Computed values

At the r²SCAN+rVV10 level, Y₄Bi₃P [Cmmm] shows an average net Bader charge per Y atom of 1.74 e, an average net Bader charge per Bi atom of -1.67 e and an average net Bader charge per P atom of -1.95 e. According to r²SCAN+rVV10, CdBeBr₄ [P-42c] has an average net Bader charge per Cd atom of 1.03 e, an average net Bader charge per Be atom of 1.69 e and an average net Bader charge per Br atom of -0.68 e. At the DFT (r2SCAN) level, Sc₂Mo₄Si₅ [Ibam] shows an average net Bader charge per Sc atom of 1.52 e, an average net Bader charge per Mo atom of 0.13 e and an average net Bader charge per Si atom of -0.72 e. According to DFT (r2SCAN), CoRuRh₆ [P4/mmm] has an average net Bader charge per Co atom of 0.48 e, an average net Bader charge per Ru atom of 0.24 e and an average net Bader charge per Rh atom of -0.12 e. According to r²SCAN+U, Ni₂Fe₃Ti(PO₄)₆ [R3] has an average net Bader charge per Ni atom of 1.47 e, an average net Bader charge per Fe atom of 2.07 e, an average net Bader charge per Ti atom of 2.48 e, an average net Bader charge per P atom of 3.90 e and an average net Bader charge per O atom of -1.46 e. According to r²SCAN+rVV10, C₁₈H₂₄N₆NiS₄ [C2] has an average net Bader charge per N atom of -0.98 e, an average net Bader charge per H atom of 0.08 e, an average net Bader charge per Ni atom of 0.77 e, an average net Bader charge per C atom of 0.16 e and an average net Bader charge per S atom of 0.07 e. At the DFT (r2SCAN) level, Ho₂OsGe₂ [C2/m] shows an average net Bader charge per Ho atom of 1.53 e, an average net Bader charge per Os atom of -1.32 e and an average net Bader charge per Ge atom of -0.87 e. At the DFT (r2SCAN) level, In₃Ga₂Sn₂ [C2/m] shows an average net Bader charge per In atom of 0.14 e, an average net Bader charge per Ga atom of -0.11 e and an average net Bader charge per Sn atom of -0.10 e. According to DFT (r2SCAN), Sr2Rh3IrSn4 [P-4m2] has an average net Bader charge per Sr atom of 1.42 e, an average net Bader charge per Rh atom of -0.98 e, an average net Bader charge per Ir atom of -1.12 e and an average net Bader charge per Sn atom of 0.30 e. According to r²SCAN+rVV10, K₄TlI₅ [I4/mmm] has an average net Bader charge per K atom of 0.83 e, an average net Bader charge per Tl atom of 0.59 e and an average net Bader charge per I atom of -0.78 e. At the DFT (r2SCAN) level, Rh₃Se₄ [P-1] shows an average net Bader charge per Rh atom of 0.26 e and an average net Bader charge per Se atom of -0.19 e. According to DFT (r2SCAN), MgHf₂Zr₆ [P-6m2] has an average net Bader charge per Mg atom of 1.07 e, an average net Bader charge per Hf atom of -0.15 e and an average net Bader charge per Zr atom of -0.06 e. At the DFT (r2SCAN) level, Ba₇Al₄Sn₉ [Fmm2] shows an average net Bader charge per Ba atom of 1.24 e, an average net Bader charge per Al atom of 0.85 e and an average net Bader charge per Sn atom of -1.34 e. At the r²SCAN+rVV10 level, C₁₈H₁₄Cl₄N₂O₆ [P-1] shows an average net Bader charge per C atom of 0.35 e, an average net Bader charge per H atom of 0.34 e, an average net Bader charge per O atom of -1.26 e, an average net Bader charge per N atom of -1.38 e and an average net Bader charge per Cl atom of -0.19 e. At the DFT (r2SCAN) level, KNpB₁₂ [Fm-3m] shows an average net Bader charge per K atom of 0.78 e, an average net Bader charge per Np atom of 1.97 e and an average net Bader charge per B atom of -0.23 e. At the r²SCAN+rVV10 level, NbNiTe₅ [Cmcm] shows an average net Bader charge per Ni atom of 0.04 e, an average net Bader charge per Nb atom of 1.27 e and an average net Bader charge per Te atom of -0.26 e. According to DFT (r2SCAN), DyPdIn [P-62m] has an average net Bader charge per Dy atom of 1.57 e, an average net Bader charge per Pd atom of -1.36 e and an average net Bader charge per In atom of -0.21 e. According to r²SCAN+rVV10, C₁₃H₁₀BrN₃O [P-1] has an average net Bader charge per C atom of 0.32 e, an average net Bader charge per H atom of 0.11 e, an average net Bader charge per O atom of -1.26 e, an average net Bader charge per N atom of -1.31 e and an average net Bader charge per Br atom of -0.06 e. According to DFT (r2SCAN), Cd₂Ge₇O₁₆ [P-4b2] has an average net Bader charge per Cd atom of 1.44 e, an average net Bader charge per Ge atom of 2.53 e and an average net Bader charge per O atom of -1.29 e. According to DFT (r2SCAN), CaCoIrP2 [I-4m2] has an average net Bader charge per Ca atom of 1.39 e, an average net Bader charge per Co atom of 0.22 e, an average net Bader charge per Ir atom of -0.69 e and an average net Bader charge per P atom of -0.46 e. At the DFT (r2SCAN) level, SrMgAu₄Sn₂ [R-3m] shows an average net Bader charge per Sr atom of 1.45 e, an average net Bader charge per Mg atom of 1.64 e, an average net Bader charge per Au atom of -1.00 e and an average net Bader charge per Sn atom of 0.45 e. According to DFT (r2SCAN), InAsO4 [Pnma] has an average net Bader charge per In atom of 2.07 e, an average net Bader charge per As atom of 2.86 e and an average net Bader charge per O atom of -1.23 e. According to r²SCAN+rVV10, HgSe [P6₃/m] has an average net Bader charge per Hg atom of 0.41 e and an average net Bader charge per Se atom of -0.41 e. At the DFT (r2SCAN) level, Y₂Sn₃ [P4/m] shows an average net Bader charge per Y atom of 1.48 e and an average net Bader charge per Sn atom of -0.99 e. At the DFT (r2SCAN) level, Zr₃Pd₄P₃ [Pnma] shows an average net Bader charge per Zr atom of 1.67 e, an average net Bader charge per Pd atom of -0.48 e and an average net Bader charge per P atom of -1.04 e. At the DFT (r2SCAN) level, MgAgGa14 [P4/mmm] shows an average net Bader charge per Mg atom of 1.56 e, an average net Bader charge per Ag atom of -0.19 e and an average net Bader charge per Ga atom of -0.10 e. According to DFT (r2SCAN), Cu₂Au₆Al [C2/m] has an average net Bader charge per Cu atom of 0.36 e, an average net Bader charge per Au atom of -0.45 e and an average net Bader charge per Al atom of 1.95 e. According to DFT (r2SCAN), YZr₃Zn₄ [R-3m] has an average net Bader charge per Y atom of 1.45 e, an average net Bader charge per Zr atom of 1.06 e and an average net Bader charge per Zn atom of -1.16 e. At the DFT (r2SCAN) level, SrAu₆Ge₂ [C2/m] shows an average net Bader charge per Sr atom of 1.50 e, an average net Bader charge per Au atom of -0.37 e and an average net Bader charge per Ge atom of 0.37 e. At the DFT (r2SCAN) level, NaPbPdF₆ [P4₂nm] shows an average net Bader charge per Na atom of 0.91 e, an average net Bader charge per Pb atom of 1.65 e, an average net Bader charge per Pd atom of 1.61 e and an average net Bader charge per F atom of -0.70 e. According to r²SCAN+U+rVV10, Cs₂TlMoCl₆ [Fm-3m] has an average net Bader charge per Cs atom of 0.90 e, an average net Bader charge per Tl atom of 0.77 e, an average net Bader charge per Mo atom of 1.74 e and an average net Bader charge per Cl atom of -0.72 e. According to DFT (r2SCAN), B2 CsAu has an average net Bader charge per Cs atom of 0.77 e and an average net Bader charge per Au atom of -0.77 e.